Computed values

r2SCAN run on a-InGaZnO4 (cooling rate 3 K/ps), O atom (bonded to 3 In and 1 Ga; 3.05 Å from the defect) at an O vacancy (charge +2; the missing O was bonded to 1 In, 1 Ga and 1 Zn; nearest metals Zn at 2.2 Å, Ga at 2.5 Å, In at 2.7 Å, Ga at 3.2 Å and In at 3.4 Å) (remark: such values missed their lab check; a learned potential made the glass) finished: ¹⁷O C_Q = -2.54 MHz, asymmetry parameter of the nuclear quadrupole interaction = 0.33